formula, space group, system, functional, remark, result
the aqueous cleavage of the Ga-O bond of Ga(OH)2(H2O)-OGa(OH)2(H2O) (a cluster model of Ga2O3) by HF with H3O⁺, -, "3 further explicit waters, etchant at 1 mol/L, its parts already together, a path on which the metal first binds the new group", r2SCAN-D4/SMD//B3LYP-D4, "this method missed its lab check; the metal has fewer neighbors than in many solids, so may react far more easily than its film; the metal may hold too few waters; ωB97M-V's barriers on metals are below measured ones; forms with a further bridge, which can be much lower, were left out", "Gibbs energy barrier at 25 °C (largest rise from the reactants or any minimum reached first) 48.5 kJ/mol; log10 of the Eyring rate per bond in s⁻¹ (25 °C, 1 mol/L of preassociated etchant) 4.3"
"lone Mo adatom on the Cu-alloyed Ta(110) surface, with Cu in 25% of top-layer sites", -, -, r2SCAN+rVV10, the added element's arrangement is assumed, energy change on exchange with a surface atom -1.477 eV
OH-terminated amorphous InGaZnO4 (6.9 OH nm⁻²), -, "reaction OH* + N2H4 → NHNH2* + H2O (surface group's replacement), slab area 1.16 nm² per cell", r2SCAN+rVV10, one patch of a glass that a learned potential made, "highest occupied level of the slab (before the step, relative to vacuum) -5.86 eV; lowest unoccupied level of the slab (before the step, relative to vacuum) -3.99 eV; change in the cell's outward dipole (at the transition state, from the surface before the step) 0.50 e Å"
isolated neutral Br–Sb diatomic system, -, "lowest state found, head-on (180° c.m. scattering), c.m. energies", scalar-relativistic Hartree-Fock, not checked against measurements, distance of closest approach (at 1 eV) 2.048 Å; distance of closest approach (at 3 eV) 1.939 Å; distance of closest approach (at 10 eV) 1.740 Å; distance of closest approach (at 30 eV) 1.496 Å; distance of closest approach (at 100 eV) 1.189 Å; distance of closest approach (at 300 eV) 0.926 Å
reaction of the F⁻ anion with the silicon nitride model compound Si(NH2)F2-NHSiH3 to break the Si–N bond under aqueous conditions, -, "3 extra explicit H2O, [etchant] = 1 M, associative pathway", DLPNO-CCSD(T)/CBS//B3LYP-D4 plus ωB97M-V/SMD solvation, this method missed its lab check; ωB97M-V's Si-N barriers are far below those from measured etch rates, "Gibbs energy barrier at 25 °C (largest rise from the reactants or any minimum reached first, even off the path) 68.0 kJ/mol; log10 of the Eyring rate per bond in s⁻¹ (25 °C, 1 mol/L of etchant) 0.9"
clean Ru(0001) vs. SiOCH modelled as methylated a-SiO2 with 2.8 Si-CH3/nm² and 1.4 OH/nm², -, "initial uptake of bis(ethylcyclopentadienyl)ruthenium after the inhibitor pentanenitrile (100 Pa; a full layer wherever it stays), precursor supplied at 10 Pa", transition-state theory on rev-vdW-DF2//r2SCAN+rVV10 (no better than guessing on published processes), "this method missed its lab check on sticking probabilities; first steps on ideal surfaces, not a film's selectivity; one patch of a glass that a learned potential made; the slab may have a lower form; this approach missed its lab check on selectivity; uptake on Ru(0001) is rough; uptake on SiOCH may be too high", log10 of the uptake rate on Ru(0001) over that on SiOCH (250 °C) 11.8; log10 of the uptake rate on Ru(0001) over that on SiOCH (350 °C) 9.2
H3PO4-assisted Si-O hydrolysis step in aqueous etching of SiO2 (modeled by the Si(OSiH3)3-OH cluster), -, "3 extra explicit H2O, [etchant] = 1 M, associative alternative to the lowest pathway found", PBE0-D3(BJ)/SMD//B3LYP-D4, this method missed its lab check, Gibbs energy barrier at 25 °C (largest rise from the reactants or any minimum reached first) 73.9 kJ/mol
Al(dmap)(CH3)2 adsorbed on Ni(111), -, dmap: 1-dimethylamino-2-propoxide, detailed balance with unit sticking on r2SCAN+rVV10//rev-vdW-DF2, the same calculation in rev-vdW-DF2 missed its lab check on binding energies, log10 of the desorption rate constant in s⁻¹ (200 °C) 2.5; log10 of the desorption rate constant in s⁻¹ (300 °C) 5.1; log10 of the desorption rate constant in s⁻¹ (400 °C) 7.0
"GaN (wurtzite), Ca content 8.33% and Si content 8.33% of cation sites", -, "(0001)-oriented film at +2% biaxial strain, single Ga40Ca4Si4N48 special quasirandom structure", DFT-LDA, not checked against measurements, lattice constant a 3.240 Å; lattice constant c 5.108 Å
isolated neutral F–La diatomic system, -, "vs. Ecm, classical scattering on the repulsive part of V(r), lowest state found", scalar-relativistic Hartree-Fock, not checked against measurements; the basis may hold a barely bound electron too tightly, momentum-transfer cross section (at 3000 eV) 0.467 Å²
dissociation of adsorbed CF2 into adsorbed CF and F on Rh(211), -, -, r2SCAN+rVV10//rev-vdW-DF2, not checked against measurements; the slab's lower magnetic state isn't used, reaction energy (each species adsorbed separately) -1.00 eV
cubic aluminum, "Fm-3m, No. 225", "free-standing 2.35 nm diameter [100] nanowire, 109 atoms/cell, 300 K, I ∥ wire axis, site-projected within atomic spheres", DFT (r2SCAN), the k-mesh may miscount a channel, share of the ballistic conductance (on the undercoordinated atoms) 40.0 %
the gas-phase dissociative electron attachment e⁻ + Hf(SH)2 → Hf(SH) + SH⁻, -, -, r2SCAN-D4//ωB97X-D3(BJ), not checked against measurements, thermochemical threshold energy at 0 K 1.93 eV
gaseous Mn2(CO)10⁺, -, "doublet, rearranged, cation of: dimanganese decacarbonyl", ωB97X-D3(BJ), -, Hirshfeld charge on each Mn atom -0.02 e; Hirshfeld spin population on each Mn atom 0.34
bare TiN(100) slab, -, "reaction Mo(PhEt)2 → Mo(PhEt)* + PhEt* (Mo(PhEt)2 = bis(ethylbenzene)molybdenum) at a full inhibitor layer of butanal (bound by butanal → C4H7O* + ½ H2; 5.6 per nm²), less one molecule per cell,, 1.78 nm² surface unit cell, gas-phase pressure of 10 Pa", transition-state theory on rev-vdW-DF2//r2SCAN+rVV10, "not checked against measurements; from a constrained structure, not a true saddle; the final products' energy is unknown; with estimated vibrations", "log10 of the net rate per site in s⁻¹, ignoring competing reactions (150 °C) -93.9; log10 of the net rate per site in s⁻¹, ignoring competing reactions (250 °C) -76.3; log10 of the net rate per site in s⁻¹, ignoring competing reactions (350 °C) -64.3"
bare Ru(0001), -, "reaction Ru(tmm)(CO)3 → Ru(tmm)(CO)2* + CO* (Ru(tmm)(CO)3 = tricarbonyl(trimethylenemethane)ruthenium) at a full inhibitor layer of pivalic acid (bound by tBuCOOH → C5H9O2* + ½ H2; 3.8 per nm²), less one molecule per cell,, 1.57 nm² cell, gas at 10 Pa", transition-state theory on optB88-vdW//r2SCAN+rVV10, "not checked against measurements; from a constrained structure, not a true saddle; the inhibitors move aside, over an unknown barrier; the rate leaves out the wait in a deeper state, so may be far too fast; the top may be a constrained point on the way into the layer; with estimated vibrations", "log10 of the net rate per site in s⁻¹, ignoring competing reactions (150 °C) -2.8; log10 of the net rate per site in s⁻¹, ignoring competing reactions (250 °C) -2.6; log10 of the net rate per site in s⁻¹, ignoring competing reactions (350 °C) -2.4"
tetragonal Pt5AlP, "P4/mmm, No. 123", -, r2SCAN + Boltzmann transport with electron-phonon scattering, this method missed its lab check on Hall coefficients for a constant mean free path, ordinary weak-field Hall coefficient at 295 K (negative if electron-like) (field along a) 10.7 ×10⁻¹⁰ m³/C; ordinary weak-field Hall coefficient at 295 K (negative if electron-like) (field along c) 9.14 ×10⁻¹⁰ m³/C; ordinary weak-field Hall coefficient at 295 K (negative if electron-like) (averaged over directions) 10.2 ×10⁻¹⁰ m³/C; phonon-limited Hall mobility at 295 K (from the means over directions) 49 cm²/(V s)
Si(001)-2×1 surface without adsorbates, -, "band of the Si-P stretch of PH2 bonded to Si (mixed with the motion of the slab's own bonds; one mode per cell) at the reacting site after the step PH3(g) → PH2* + H* (at the two atoms of one dimer (bare Si and bare Ge)), supercell cross-section 2.4 nm²", r2SCAN+rVV10, the product may have lower forms, mean length of the stretching bonds 2.267 Å; Cartesian force constant between the bond's two atoms (along the bond) 9.4 eV/Å²; share of the named motion in the band 72 %
intermediate formed when AlF3 undergoes gas-phase ligand exchange with Al(CH3)2Cl to yield AlClF2 and Al(CH3)2F, -, "singlet state, old and new bonds both present", ωB97M-V//ωB97X-D3(BJ), not checked against measurements, enthalpy at 298 K relative to the separated reactants -176.4 kJ/mol
polar orthorhombic ZrO2 (space group Pca2_1) with 6.25% of the cations replaced by Ga and 3.12% of the anions replaced by F, -, "fully relaxed (zero stress), one Zr30Ga2O62F2 SQS realization, single ferroelectric domain, Voigt axes 1 ∥ long lattice vector and 3 ∥ P counted from fluorite", hybrid DFT (HSE06), not checked against measurements, "piezoelectric constant d33 -1.5 pm/V; piezoelectric constant d31 -6.8 pm/V; piezoelectric constant d32 -2.2 pm/V; piezoelectric constant d15 -7.8 pm/V; piezoelectric constant d24 8.9 pm/V; piezoelectric constant d33,f of a clamped film (along c) -3.68 pm/V"
the gas-phase reaction Mo(PF3)6 → Mo(PF3)5 + PF3, -, -, rev-vdW-DF2//PBE0-D3(BJ), the same calculation in ωB97M-V missed its lab check, reaction enthalpy at 298 K 161.9 kJ/mol
gaseous MgH(OH), -, name: hydrido(hydroxo)magnesium, ωB97M-V//ωB97X-D3(BJ), -, O 2p share of the orbital emptied by vertical ionization 51 %; H 1s share of the orbital emptied by vertical ionization 36 %; Mg 3s share of the orbital emptied by vertical ionization 10 %; root-mean-square radius of the orbital emptied by vertical ionization 1.9 Å
(120) twin boundary in MnP-type NiSi, -, -, RPBE, not checked against measurements, work of separation 2.37 J/m²
reaction of the OH⁻ anion with Si(OH)2F–OSiH3 (model compound for SiO2) that cleaves the Si–O linkage in water, -, "3 extra explicit H2O, [etchant] = 1 M, associative alternative to the lowest pathway found", LC-ωPBE-D3(BJ)/SMD//B3LYP-D4, this method missed its lab check, Gibbs energy barrier at 25 °C (largest rise from the reactants or any minimum reached first) 62.0 kJ/mol